Calculated properties

With r2SCAN meta-GGA, we obtain for Al₂YLa in Fm3̄m (remark: doubtful: it includes the strain energy of another functional's geometry) a ΔE (vs. P4/mmm phase) of 13.52 meV atom⁻¹.

With r2SCAN meta-GGA, we obtain for WNbB₂ in Amm2 a mean atomic volume of 10.8 Å³/atom.

Calculations on Ni2CuIn in P4/mmm with HSE06 hybrid DFT yield a density of electronic states g(E) within roughly 0.2 eV on either side of the Fermi level of 0.236 states/eV per atom.

With r2SCAN-L, we obtain for MnCaBaO₄ in I4mm a highest spin magnetic moment among all atomic sites of 2.575 μB.

Calculations on Ni₃PdFeCo₃ in P4mm with r2SCAN meta-GGA yield a density of electronic states g(E) within roughly 0.2 eV on either side of the Fermi level of 0.740 states/eV per atom, a degree of spin polarisation around EF of -63.64 % and a highest spin magnetic moment among all atomic sites of 2.958 μB.

With r2SCAN meta-GGA, we obtain for a sheet of Ge3S4Se2 (on the lattice of Sn3S4Se2) a CBM depth below vacuum of 6.00 eV.

With SevenNet-l3i5 (machine-learned potential), we obtain for CoHf₄Zr in P4/mmm (+1.2% uniaxial strain along [001]) an energy relative to the unstrained structure of 0.514 meV atom⁻¹ and an axial stress under uniaxial loading (tensile positive) of 0.668 GPa.

With r2SCAN meta-GGA, we obtain for CdAgPS₄ in I4̄ a θD from elastic constants of 194.5 K.

Calculations on SnCaCs₂O₄ in P1̄ (P-1 order) with r2SCAN meta-GGA yield a ΔE relative to the P2/m configuration of -17.33 meV atom⁻¹.

Calculations on NiAs-type BaO in P6₃/mmc (-0.8% biaxial strain in the (11-20) plane) with revM06 yield a calculated lowest direct bandgap of 5.418 eV and a median optical transition energy of 11.06 eV. When unstrained BaO (NaCl type, Fm-3m) is measured, the smallest direct gap is 3.98 eV (single crystal, 2 K, direct gap at X point).

With MACE-MPA-0 (machine-learned potential), we obtain for ZrMnIr in Imma (+0.75% biaxial strain in the (001) plane) an energy relative to the unstrained structure of 1.485 meV atom⁻¹ and an avg. in-plane stress (+ = tension) of 1.956 GPa.

With HSE06 hybrid DFT, we obtain for hexagonal GeSb₄Te₇ in P3̄m1 (+2.25% shear strain between [11-20] and [1-100]) a calculated lowest direct bandgap of 0.468 eV.